Simulation summary

Task: estimate the DFT (r2SCAN) result for YInSi2O7 in C2.
Answer: calculated energy gap 4.3 eV

Task: estimate the LAK result for SnSi$_{2}$Ge$_{3}$ in Pmn2$_{1}$, No. 31.
Answer: effective mass of electrons 0.29 m_e

Task: estimate the DFT-LDA result for a (11$\bar{2}$0) slab of FePd (iron palladium) in R$\bar{3}$m, No. 166 (film thickness 9.5 Å).
Answer: vacuum work function 4.5 eV

Task: estimate the revPBE result for Sb at the Si position (SbSi) (next to 4 Si) in ordered Si$_{0.5}$Ge$_{0.375}$Sn$_{0.125}$ in P3m1, No. 156 (sublattice concentration 1/16) (remark: doubtful: it includes the strain energy of another functional's geometry).
Answer: ΔE$_{sub}$ 0.6 eV